Calculated properties

Task: estimate the r2SCAN+U result for Th2S3-type titanium(III) oxide.
Answer: electron occupation of the 3d subshell per titanium atom 2.2, occupied Ti 3d band center relative to the valence band maximum -3.65 eV, electron occupation of the 2p subshell per oxygen atom 5.0 and occupied O 2p band center relative to the valence band maximum -5.36 eV

Task: estimate the r²SCAN result for monoclinic intermetallic Ba5Ga4 in C2/m.
Answer: electron occupation of the 5p subshell per barium atom 6.0, Ba 5p-band center vs. EF (occupied states) -14.28 eV, electron occupation of the 4s subshell per gallium atom 1.4, Ga 4s-band center vs. EF (occupied states) -5.89 eV, electron occupation of the 4p subshell per gallium atom 2.9 and Ga 4p-band center vs. EF (occupied states) -1.61 eV

Q: What does r2SCAN+rVV10 give for monoclinic thallium bismuth bromide (TlBiBr4) in C2/c?
A: The electron occupation of the 6s subshell per thallium atom is 2.0, the occupied Tl 6s band center relative to the valence band maximum is -3.38 eV, the electron occupation of the 6p subshell per thallium atom is 0.8, the electron occupation of the 6s subshell per bismuth atom is 2.0, the occupied Bi 6s band center relative to the valence band maximum is -9.52 eV and the electron occupation of the 6p subshell per bismuth atom is 2.0.

Q: What does r2SCAN+rVV10 give for monoclinic C12H24AgI3S6 in C2/m?
A: The electron occupation of the 4d subshell per silver atom is 9.9, the occupied Ag 4d band center relative to the valence band maximum is -2.81 eV, the electron occupation of the 2p subshell per carbon atom is 3.2, the electron occupation of the 1s subshell per hydrogen atom is 0.6, the occupied H 1s band center relative to the valence band maximum is -6.38 eV and the electron occupation of the 3p subshell per sulfur atom is 4.1.

Q: What does r²SCAN give for orthorhombic intermetallic Ta6Rh5Ir in Immm?
A: The electron occupation of the 5d subshell per tantalum atom is 3.9, the Ta 5d-band center vs. EF (occupied states) is -2.70 eV, the electron occupation of the 4d subshell per rhodium atom is 8.2, the Rh 4d-band center vs. EF (occupied states) is -3.14 eV, the electron occupation of the 5d subshell per iridium atom is 7.9 and the Ir 5d-band center vs. EF (occupied states) is -3.50 eV.

Q: What does r²SCAN give for BaPtAl4 in Pmma?
A: The electron occupation of the 5p subshell per barium atom is 5.9, the Ba 5p-band center vs. EF (occupied states) is -13.90 eV, the electron occupation of the 5d subshell per platinum atom is 9.0, the Pt 5d-band center vs. EF (occupied states) is -5.00 eV, the electron occupation of the 3p subshell per aluminum atom is 2.3 and the Al 3p-band center vs. EF (occupied states) is -3.61 eV.

Task: estimate the r²SCAN result for monoclinic ordered CaAuIn1.5Al0.5 in Cm.
Answer: electron occupation of the 5d subshell per gold atom 9.6, Au 5d-band center vs. EF (occupied states) -5.28 eV, electron occupation of the 5s subshell per indium atom 1.3, In 5s-band center vs. EF (occupied states) -5.78 eV, electron occupation of the 5p subshell per indium atom 2.5 and In 5p-band center vs. EF (occupied states) -2.87 eV

Task: estimate the r2SCAN+rVV10 result for K2MnNp2Se6 in C2/m.
Answer: electron occupation of the 3p subshell per potassium atom 6.0, occupied K 3p band center relative to the valence band maximum -13.59 eV, electron occupation of the 3d subshell per manganese atom 5.3, occupied Mn 3d band center relative to the valence band maximum -2.69 eV, electron occupation of the 6d subshell per neptunium atom 2.3 and electron occupation of the 5f subshell per neptunium atom 3.9

Q: What does r2SCAN+rVV10 give for trigonal Pa(HPO3)2 in P-3m1?
A: The electron occupation of the 3p subshell per phosphorus atom is 1.4, the occupied P 3p band center relative to the valence band maximum is -8.61 eV, the electron occupation of the 2p subshell per oxygen atom is 4.8 and the occupied O 2p band center relative to the valence band maximum is -6.03 eV.

Task: estimate the r²SCAN result for rhombohedral intermetallic Ba2Sr2Sn15 in R-3m.
Answer: electron occupation of the 5p subshell per barium atom 6.0, Ba 5p-band center vs. EF (occupied states) -14.40 eV, electron occupation of the 5s subshell per tin atom 1.6, Sn 5s-band center vs. EF (occupied states) -6.88 eV, electron occupation of the 5p subshell per tin atom 2.7 and Sn 5p-band center vs. EF (occupied states) -2.73 eV

Task: estimate the r2SCAN+rVV10 result for LiTeI4 in Cccm.
Answer: electron occupation of the 5s subshell per tellurium atom 1.9, Te 5s-band center vs. EF (occupied states) -11.82 eV, electron occupation of the 5p subshell per tellurium atom 3.5, electron occupation of the 5p subshell per iodine atom 5.3 and I 5p-band center vs. EF (occupied states) -2.10 eV

Task: estimate the r²SCAN result for tetragonal Ba3Sc2O5Se in P4/mmm.
Answer: electron occupation of the 5p subshell per barium atom 5.9, occupied Ba 5p band center relative to the valence band maximum -11.74 eV, electron occupation of the 3d subshell per scandium atom 1.3, occupied Sc 3d band center relative to the valence band maximum -3.04 eV, electron occupation of the 2p subshell per oxygen atom 5.1 and occupied O 2p band center relative to the valence band maximum -2.55 eV

Task: estimate the r2SCAN+rVV10 result for rhombohedral VHSeS in R3m.
Answer: electron occupation of the 3p subshell per sulfur atom 4.4 and occupied S 3p band center relative to the valence band maximum -3.05 eV

Task: estimate the r²SCAN result for tetragonal intermetallic LuCu4Al8 in I4/mmm.
Answer: electron occupation of the 3p subshell per aluminum atom 2.4 and Al 3p-band center vs. EF (occupied states) -4.53 eV

Task: estimate the r²SCAN result for tetragonal intermetallic V4Zn in I4/mmm.
Answer: electron occupation of the 3d subshell per vanadium atom 4.0, V 3d-band center vs. EF (occupied states) -1.55 eV, electron occupation of the 3d subshell per zinc atom 9.9 and Zn 3d-band center vs. EF (occupied states) -7.18 eV

Q: What does r2SCAN+U give for orthorhombic cadmium neptunium molybdenum oxide (Cd2NpMoO8) in Cmmm?
A: The electron occupation of the 4d subshell per molybdenum atom is 3.3, the occupied Mo 4d band center relative to the valence band maximum is -3.96 eV, the electron occupation of the 2p subshell per oxygen atom is 4.8 and the occupied O 2p band center relative to the valence band maximum is -2.44 eV.

Q: What does r2SCAN+rVV10 give for tetragonal La5Sb2AsN in P4/mmm?
A: The electron occupation of the 2p subshell per nitrogen atom is 3.8 and the N 2p-band center vs. EF (occupied states) is -3.10 eV.

Q: What does r²SCAN give for tetragonal ordered Cd0.5Zn0.5S in P-4m2?
A: The electron occupation of the 4d subshell per cadmium atom is 10, the occupied Cd 4d band center relative to the valence band maximum is -7.69 eV, the electron occupation of the 3d subshell per zinc atom is 10, the occupied Zn 3d band center relative to the valence band maximum is -6.06 eV, the electron occupation of the 3p subshell per sulfur atom is 5.2 and the occupied S 3p band center relative to the valence band maximum is -2.30 eV.

Task: estimate the r²SCAN result for Ag3InF6 in R-3c.
Answer: electron occupation of the 2p subshell per fluorine atom 5.6 and occupied F 2p band center relative to the valence band maximum -3.89 eV

Q: What does r²SCAN give for hexagonal intermetallic Sc3IrGa5 in P-62m?
A: The electron occupation of the 4p subshell per gallium atom is 2.4 and the Ga 4p-band center vs. EF (occupied states) is -3.08 eV.

Q: What does r²SCAN give for Co2RuGa4 in I4/mmm?
A: The electron occupation of the 4p subshell per gallium atom is 2.1 and the Ga 4p-band center vs. EF (occupied states) is -4.31 eV.

Task: estimate the r²SCAN result for hexagonal intermetallic Au2Zn in P63/mmc.
Answer: electron occupation of the 5d subshell per gold atom 9.8, Au 5d-band center vs. EF (occupied states) -4.79 eV, electron occupation of the 3d subshell per zinc atom 10 and Zn 3d-band center vs. EF (occupied states) -7.76 eV

Task: estimate the r²SCAN result for tetragonal intermetallic La2MgSn9 in P4/mmm.
Answer: electron occupation of the 5d subshell per lanthanum atom 2.4, La 5d-band center vs. EF (occupied states) -2.87 eV, electron occupation of the 4f subshell per lanthanum atom 0.2, La 4f-band center vs. EF (occupied states) -1.27 eV, electron occupation of the 5s subshell per tin atom 1.6 and Sn 5s-band center vs. EF (occupied states) -6.95 eV

Task: estimate the r2SCAN+U result for Cu2PtO5 in C2/c.
Answer: electron occupation of the 3d subshell per copper atom 9.1, Cu 3d-band center vs. EF (occupied states) -4.26 eV, electron occupation of the 5d subshell per platinum atom 7.3, Pt 5d-band center vs. EF (occupied states) -4.66 eV, electron occupation of the 2p subshell per oxygen atom 4.9 and O 2p-band center vs. EF (occupied states) -3.74 eV

Task: estimate the r2SCAN+U result for tetragonal barium samarium iron oxide (BaSmFe2O5) in P4/mmm.
Answer: electron occupation of the 5p subshell per barium atom 5.9, occupied Ba 5p band center relative to the valence band maximum -12.78 eV, electron occupation of the 5d subshell per samarium atom 1.3, occupied Sm 5d band center relative to the valence band maximum -4.62 eV, electron occupation of the 3d subshell per iron atom 5.9 and occupied Fe 3d band center relative to the valence band maximum -6.08 eV

Task: estimate the r²SCAN result for triclinic GaPSeS3 in P1.
Answer: electron occupation of the 3p subshell per sulfur atom 4.5 and occupied S 3p band center relative to the valence band maximum -2.59 eV

Q: What does r2SCAN+rVV10 give for rhombohedral potassium cerium plutonium selenide (K4Ce3PuSe8) in R-3m?
A: The electron occupation of the 3p subshell per potassium atom is 6.0, the occupied K 3p band center relative to the valence band maximum is -14.37 eV, the electron occupation of the 5d subshell per cerium atom is 1.7, the electron occupation of the 4f subshell per cerium atom is 1.2, the occupied Ce 4f band center relative to the valence band maximum is -0.25 eV and the electron occupation of the 6d subshell per plutonium atom is 2.0.

Q: What does r2SCAN+rVV10 give for Ag3SF6 in Cmc21?
A: The electron occupation of the 4d subshell per silver atom is 9.9, the Ag 4d-band center vs. EF (occupied states) is -3.69 eV, the electron occupation of the 3p subshell per sulfur atom is 1.8, the S 3p-band center vs. EF (occupied states) is -9.23 eV, the electron occupation of the 2p subshell per fluorine atom is 5.4 and the F 2p-band center vs. EF (occupied states) is -6.06 eV.

Task: estimate the r²SCAN result for tetragonal intermetallic ScHfZrIn in P4/nmm.
Answer: electron occupation of the 3d subshell per scandium atom 1.8, Sc 3d-band center vs. EF (occupied states) -1.06 eV, electron occupation of the 5d subshell per hafnium atom 3.0, Hf 5d-band center vs. EF (occupied states) -1.51 eV, electron occupation of the 4d subshell per zirconium atom 3.2 and Zr 4d-band center vs. EF (occupied states) -1.33 eV

Q: What does r²SCAN give for Mg6CoIn2 in P-62m?
A: The electron occupation of the 3d subshell per cobalt atom is 8.2, the Co 3d-band center vs. EF (occupied states) is -1.45 eV, the electron occupation of the 5s subshell per indium atom is 1.6, the In 5s-band center vs. EF (occupied states) is -5.52 eV, the electron occupation of the 5p subshell per indium atom is 3.3 and the In 5p-band center vs. EF (occupied states) is -2.59 eV.

Q: What does r²SCAN give for orthorhombic intermetallic Mn2Co in Imma?
A: The electron occupation of the 3d subshell per manganese atom is 5.7, the Mn 3d-band center vs. EF (occupied states) is -2.97 eV, the electron occupation of the 3d subshell per cobalt atom is 7.8 and the Co 3d-band center vs. EF (occupied states) is -2.26 eV.

Q: What does r²SCAN give for monoclinic Ce6O5N in C2/m?
A: The electron occupation of the 5d subshell per cerium atom is 1.7, the Ce 5d-band center vs. EF (occupied states) is -3.29 eV, the electron occupation of the 4f subshell per cerium atom is 1.2, the Ce 4f-band center vs. EF (occupied states) is -0.73 eV, the electron occupation of the 2p subshell per oxygen atom is 4.7 and the O 2p-band center vs. EF (occupied states) is -5.55 eV.